DFT results

At the LDA + Kubo-Greenwood on PBEsol geometries level, randomly distributed substitutional Ge on Cu sites in cubic copper (Cu) in Fm-3m, cubic (defect-to-lattice-site ratio 12.0:100, frozen ions, orientationally averaged) shows a ρ<sub>0</sub> of 27.1 micro-ohm cm and a ratio of residual resistivity ρ<sub>0</sub> to defect content of 2.3 μΩ cm per % of sites.
At the r2SCAN + Kubo-Greenwood on PBEsol geometries level, randomly distributed substitutional Sb on Ru sites in hexagonal ruthenium (Ru) in P6<sub>3</sub>/mmc, hexagonal (defect-to-lattice-site ratio 12.0:100, frozen ions, orientationally averaged) shows a ρ<sub>0</sub> of 93.9 micro-ohm cm and a ratio of residual resistivity ρ<sub>0</sub> to defect content of 7.8 μΩ cm per % of sites.
According to LDA + Kubo-Greenwood on PBEsol geometries, a random distribution of interstitial boron in cubic scandium trialuminide (Al<sub>3</sub>Sc) in Pm-3m, cubic (defect-to-lattice-site ratio 2.9:100, frozen ions, orientationally averaged) (remark: not checked against measurements) has a ρ<sub>0</sub> of 25.9 micro-ohm cm and a ratio of residual resistivity ρ<sub>0</sub> to defect content of 9.0 μΩ cm per % of sites.
At the r2SCAN + Kubo-Greenwood on PBEsol geometries level, randomly distributed substitutional Ru on Ni sites in orthorhombic nickel monosilicide (NiSi) in Pnma, orthorhombic (Ni-site fraction 6%, overall site fraction 3.1/100, no phonons, direction-averaged) shows a ρ<sub>0</sub> of 30.7 micro-ohm cm and a ratio of residual resistivity ρ<sub>0</sub> to defect content of 9.8 μΩ cm per % of sites.